Ir2Mg2SrB (P4/mmm, tetragonal); r2SCAN; interband ε2 (3 eV): 11; interband ε2 (5 eV): 4.2